Within r2SCAN+rVV10, a Cu(111) coating on Mo$_{2}$N(100) (anti-anatase structure) is found to have a work of separation of 3.07 J/m^2, a min(W$_{sep}$, 2γ_metal) of 3.07 J/m^2, a contact angle (CA) of 48.8 degrees and an equilibrium interfacial distance d$_{0}$ of 2.31 Å.
P4/mbm V3B2(100) on P42/mnm ZnF2(101) was studied in r2SCAN+rVV10 with HSE06 band edges (remark: this method failed a lab check: a barrier's change between two metals on one substrate), where its E$_{c}$ − E$_{F}$ at the interface equals 1.06 eV and its E$_{F}$ − E$_{v}$ at the interface equals 5.09 eV.
Within DFT-r2SCAN, HfNF (Imma, #74) is found to have a D$_{calc}$ of 7.78 g/cm³, an energy above the convex hull of competing phases of 334 meV/atom and a cohesive energy of 6.55 eV atom⁻¹.
ZnIn5Zr2O12 (R3) was studied in DFT-r2SCAN, where its enthalpy of formation equals -2.23 eV atom⁻¹.
Within HSE06+SOC, the InGaAs (In fraction 0.875)/AlAsSb (Sb fraction 0.75) heterojunction, strained to GaSb (001) is found to have a conduction band offset E$_{c}$(second layer) − E$_{c}$(first layer) of 1.21 eV, a valence band offset E$_{v}$(first layer) − E$_{v}$(second layer) of -0.0495 eV, a theoretical E$_{g}$(first layer) of 0.218 eV and a theoretical E$_{g}$(second layer) of 1.38 eV.
Ba$_{2}$ZrS$_{4}$(001)/Ba$_{2}$HfS$_{4}$(001) was studied in r2SCAN+rVV10 with HSE06 band edges, where its valence band offset E$_{v}$(film) − E$_{v}$(substrate) equals 0.102 eV and its conduction band offset E$_{c}$(film) − E$_{c}$(substrate) equals -0.159 eV.
Within DFT-r2SCAN, ZnGa$_{2}$GeP$_{4}$ (I$\bar{4}$2m, #121) is found to have an enthalpy of formation of -0.40 eV atom⁻¹.
the CaTiO$_{3}$(010)/AlP(100) interface, lattice match 2 was studied in r2SCAN+rVV10, where its work of separation equals 1.96 J/m^2, its shortest distance across the interface equals 1.82 Å and its interface dipole Δ equals -1.20 eV.
LiPaN2 (P2/m) was studied in DFT-HSE06, where its theoretical direct band gap equals 3.16 eV.
Within r2SCAN+rVV10, Fm-3m Co2FeAl(111) on P-3m1 MgBr2(0001) (remark: this method failed a lab check: work of separation) is found to have a work of separation of 0.450 J/m^2.
Fm-3m CdF2(111) on C2/c BiO2(001), fit 2 was studied in r2SCAN+rVV10, where its work of separation equals 0.823 J/m^2, its shortest distance across the interface equals 2.16 Å and its interface dipole Δ equals -0.204 eV.
Within r2SCAN+rVV10, a RuAl(110) coating on YAlO$_{3}$(100) (orthorhombic perovskite structure) is found to have an equilibrium interfacial distance d$_{0}$ of 1.70 Å.
the HoRh(110)/ZnSiAs$_{2}$(110) interface was studied in r2SCAN+rVV10, where its shortest distance across the interface equals 2.31 Å and its interface dipole Δ equals -0.691 eV.
Within r2SCAN+rVV10 with HSE06 band edges, SrCl$_{2}$(111)/CaPtF$_{6}$(01$\bar{1}$2) is found to have a valence band offset E$_{v}$(film) − E$_{v}$(substrate) of 0.917 eV and a conduction band offset E$_{c}$(film) − E$_{c}$(substrate) of 2.92 eV.
Within r2SCAN+rVV10 with HSE06 band edges, hexagonal BN(0001)/ZrMo$_{2}$O$_{8}$(20$\bar{1}$) is found to have a valence band offset E$_{v}$(film) − E$_{v}$(substrate) of 2.33 eV and a conduction band offset E$_{c}$(film) − E$_{c}$(substrate) of 3.51 eV.
Within r2SCAN+rVV10 with HSE06 band edges, PbSb$_{2}$O$_{6}$(10$\bar{1}$1)/Al$_{2}$TiO$_{5}$(010) is found to have a valence band offset E$_{v}$(film) − E$_{v}$(substrate) of 1.42 eV and a conduction band offset E$_{c}$(film) − E$_{c}$(substrate) of -0.0870 eV.
Within r2SCAN+rVV10, the ScB$_{2}$(0001)/hexagonal CdS(0001)A interface is found to have a shortest distance across the interface of 2.46 Å and an interface dipole Δ of 0.152 eV.
Within r2SCAN+rVV10 with HSE06 band edges, a K(100) contact to KMgF$_{3}$(100) (remark: this method failed a lab check: a barrier's change between two metals on one substrate) is found to have an E$_{c}$ − E$_{F}$ at the interface of 1.72 eV and an E$_{F}$ − E$_{v}$ at the interface of 8.07 eV.
the HfS$_{2}$/ZrSe$_{2}$ vdW heterojunction was studied in HSE06 with r2SCAN's spin-orbit shift, where its theoretical E$_{g}$(bottom layer) equals 1.08 eV and its theoretical E$_{g}$(top layer) equals 2.01 eV.
Within r2SCAN+rVV10 with HSE06 band edges, Fm-3m NaF(100) on Immm CsS(101), fit 2 is found to have a valence band offset E$_{v}$(film) − E$_{v}$(substrate) of -4.25 eV and a conduction band offset E$_{c}$(film) − E$_{c}$(substrate) of 1.88 eV.
Within r2SCAN with hybrid band edges, a-Al$_{0.6}$P$_{0.4}$O$_{1.9}$ in contact with GaN (remark: a learned potential made the glass; this method failed a lab check: barrier for electrons) is found to have a conduction-band offset ΔE$_{c}$ (insulator relative to the semiconductor) of 3.83 eV.
Within r2SCAN+rVV10, Fd-3m MgAl2O4(111) on P63/mmc Al5C3N(0001) is found to have a work of separation of 1.96 J/m^2, a shortest distance across the interface of 1.91 Å and an interface dipole Δ of -1.93 eV.
Within r2SCAN+rVV10 with HSE06 band edges, the ZrS$_{2}$/WS$_{2}$ vdW heterojunction is found to have a conduction band offset E$_{c}$(top layer) − E$_{c}$(bottom layer) of -1.21 eV.
the ZnTe(110)/CaPtO$_{3}$(110) interface was studied in r2SCAN+rVV10, where its work of separation equals 1.35 J/m^2, its shortest distance across the interface equals 1.88 Å and its interface dipole Δ equals -0.949 eV.